kesterite Cu$_{2}$ZnSiSe$_{4}$ was studied in r2SCAN, where its hole eff. mass (ab plane) equals 0.96 m₀ and its hole effective mass along the c axis equals 0.79 m₀.
Within r2SCAN, NaGd$_{2}$OsO$_{6}$ [P2$_{1}$/c] is found to have a b-axis hole effective mass of 2.8 m₀ and a m$_{h}$* (21° from a*) of 3.6 m₀.
Within r2SCAN, orthorhombic ordered Ba₀.₅Ca₀.₅O [Pnma] is found to have an effective hole mass parallel to a of 0.73 m₀, a b-axis hole effective mass of 2.8 m₀ and a hole effective mass along the c axis of 8.8 m₀.
Within r2SCAN, BaRe$_{2}$O$_{8}$·H$_{2}$O [P$\bar{1}$] is found to have a valence-band hole effective mass at an angle of 10° to a of 3.1 m₀ and a hole effective mass at 11° from the normal to the ac plane of 15 m₀.
Within r2SCAN, Ba$_{2}$ScHO$_{3}$ [P4/nmm] is found to have a hole eff. mass (ab plane) of 2.0 m₀ and a hole effective mass along the c axis of 5.5 m₀.
Within r2SCAN, BiZn$_{2}$ScO$_{6}$ [R3] is found to have a hole eff. mass (ab plane) of 3.9 m₀ and a hole effective mass along the c axis of 5.5 m₀.
SrAg$_{2}$S$_{2}$ [I4$_{1}$/amd] was studied in r2SCAN, where its hole eff. mass (ab plane) equals 0.70 m₀ and its hole effective mass along the c axis equals 2.9 m₀.
Within r²SCAN+rVV10, Rb3Pm2SmS6 [C2/m] is found to have a b-axis hole effective mass of 0.66 m₀, an effective hole mass parallel to a of 0.66 m₀ and an out-of-plane hole effective mass (⊥ ab) of 3.9 m₀.
FeGe$_{2}$O$_{4}$ [Imma] was studied in r²SCAN+U, where its hole effective mass along the c axis equals 1.2 m₀, its effective hole mass parallel to a equals 2.6 m₀ and its b-axis hole effective mass equals 3.5 m₀.
C$_{21}$H$_{15}$BrN$_{2}$S [P$\bar{1}$] was studied in r²SCAN+rVV10, where its hole effective mass m$_{h}$* at 10° from the (001) normal equals 2.6 m₀, its hole effective mass at 4° from the normal to the ac plane equals 6.4 m₀ and its valence-band hole effective mass at an angle of 2° to a equals 17 m₀.
Ag$_{2}$HgSnSe$_{2}$S$_{2}$ [C2] was studied in r²SCAN+rVV10, where its m$_{h}$* (32° from a*) equals 0.77 m₀, its b-axis hole effective mass equals 0.93 m₀ and its hole effective mass m$_{h}$* at 32° from [001] equals 1.0 m₀.
Within r²SCAN+rVV10, C12H8CuN2O4 [Cc] is found to have an effective hole mass parallel to a of 20 m₀.
Within r²SCAN+rVV10, Rb2ZrS4 [Pbca] is found to have an effective hole mass parallel to a of 0.54 m₀, a b-axis hole effective mass of 33 m₀ and a hole effective mass along the c axis of 40 m₀.
Within r2SCAN, CsCr3Se3 [P63/m] is found to have a hole eff. mass (ab plane) of 42 m₀ and a hole effective mass along the c axis of 2.6 m₀.
Cs$_{2}$MnCl$_{4}$ [P2$_{1}$/m] was studied in r²SCAN+U+rVV10, where its b-axis hole effective mass equals 0.72 m₀.
NaCd2ScF8 [Cmmm] was studied in r2SCAN, where its hole effective mass along the c axis equals 1.6 m₀ and its effective hole mass parallel to a equals 19 m₀.